SevenNet-0 (machine-learned potential) run on F3 Li1 Zn1 in Pnma, orthorhombic finished: arithmetic mean of the Voigt and Reuss shear moduli = 30.77 GPa, E_Hill = 80.99 GPa, ν (Hill average) = 0.316, isotropic aggregate VP = 5.361 km s⁻¹, polycrystalline shear wave velocity = 2.780 km s⁻¹, θD from elastic constants = 419.3 K